| Compound | Case | Theory | Remark | Result |
|---|---|---|---|---|
| bcc Mo(100) roughened by a half-monolayer strip of its own atoms between two straight steps | step separation ~12.6 Å, 79 Å² surface supercell | PBEsol + Boltzmann transport | the same calculation in r2SCAN missed its lab check; the bare face reconstructs in a wider cell | diffuse scattering fraction 1 - p (0 for specular scattering) 0.778; Δρ·d per surface, thick-film limit, averaged over current directions 9.53 μΩ cm nm; excess resistivity–thickness product per surface in the thick-film limit, with current along the [001] step edges 9.32 μΩ cm nm; excess resistivity–thickness product per surface in the thick-film limit, with current along [010] normal to the step edges 9.74 μΩ cm nm |
| single Ta atom adsorbed on the fcc Cu(100) surface in each periodic cell | surface unit cell of area 102 Å² | PBEsol + Boltzmann transport | the same calculation in r2SCAN missed its lab check | diffuse scattering fraction 1 - p (0 for specular scattering) 0.633; resistivity increase due to surface scattering times film thickness, per surface, for thick films 7.26 μΩ cm nm; cross section for diffuse scattering per defect 64.1 Å²; Δ(ρd) at 1 defect/nm², relative to the clean surface 7.35 μΩ cm nm |
| fcc Ir(110) slab with a clean, flat surface | surface unit cell of area 125 Å² | LAK + Boltzmann transport | the same calculation in r2SCAN missed its lab check | diffuse scattering fraction 1 - p (0 for specular scattering) 0.484; Δρ·d per surface, thick-film limit, averaged over current directions 3.43 μΩ cm nm; excess resistivity × film thickness per surface, thick-film limit, for current flow along [1-10] 2.34 μΩ cm nm; excess resistivity × film thickness per surface, thick-film limit, for current flow along [001] 4.51 μΩ cm nm; degree of diffuse electron scattering 1 - p without relaxation (0 when purely specular) 0.468; dρ/d(1/t) per surface in the thick-film limit for specularity parameter p = 0 7.09 μΩ cm nm |
| hcp Ru(11-20) roughened by a compact island of about half a monolayer of its own atoms | 80 Å² surface cell | PBEsol + Boltzmann transport | the same calculation in r2SCAN missed its lab check | diffuse scattering fraction 1 - p (0 for specular scattering) 0.755; Δρ·d per surface, thick-film limit, averaged over current directions 5.84 μΩ cm nm; excess resistivity × film thickness per surface, thick-film limit, for current flow along [0001] 3.42 μΩ cm nm; excess resistivity × film thickness per surface, thick-film limit, for current flow along [1-100] 8.26 μΩ cm nm |
| Al-terminated CsCl-type NiAl(100) with 6.9 N atoms per nm², deposited at random and annealed | configurational average (2 samples), supercell area A = 131 Å² | LAK + Boltzmann transport | the same calculation in r2SCAN missed its lab check on pure metals | diffuse scattering fraction 1 - p (0 for specular scattering) 0.800; resistivity increase due to surface scattering times film thickness, per surface, for thick films 9.03 μΩ cm nm |
| C54 TiSi2(001) with 8.3 F atoms per nm², deposited at random and annealed | mean of 2 samples, 157 Å² surface cell, with a the shortest axis and c the longest | LAK + Boltzmann transport | the same calculation in r2SCAN missed its lab check on pure metals; the bare face reconstructs in this cell | diffuse scattering fraction 1 - p (0 for specular scattering) 0.574; Δρ·d per surface, thick-film limit, averaged over current directions 9.40 μΩ cm nm; excess resistivity × film thickness per surface, thick-film limit, for current flow along [100] 10.28 μΩ cm nm; excess resistivity × film thickness per surface, thick-film limit, for current flow along [010] 8.50 μΩ cm nm |
| Al-terminated θ-CuAl2(110) with 8.0 F atoms per nm², deposited at random and annealed | mean of 2 samples, cut with its top layer 1.35 Å above the next (Al) layer, termination variant 1, 163 Å² surface cell | r2SCAN + Boltzmann transport | this method missed its lab check on pure metals | diffuse scattering fraction 1 - p (0 for specular scattering) 0.710; Δρ·d per surface, thick-film limit, averaged over current directions 9.29 μΩ cm nm; excess resistivity × film thickness per surface, thick-film limit, for current flow along [001] 8.44 μΩ cm nm; excess resistivity × film thickness per surface, thick-film limit, for current flow along [1-10] 10.15 μΩ cm nm |
| Si-terminated fluorite CoSi2(111) roughened by a half-monolayer strip of its own atoms between two straight steps | cut with its top layer 0.77 Å above the next (Co) layer, steps about 13.0 Å apart, 98 Å² surface cell | r2SCAN + Boltzmann transport | this method missed its lab check on pure metals | diffuse scattering fraction 1 - p (0 for specular scattering) 0.562; Δρ·d per surface, thick-film limit, averaged over current directions 10.61 μΩ cm nm; excess resistivity–thickness product per surface in the thick-film limit, with current along the [10-1] step edges 5.51 μΩ cm nm; excess resistivity–thickness product per surface in the thick-film limit, with current along [1-21] normal to the step edges 15.68 μΩ cm nm |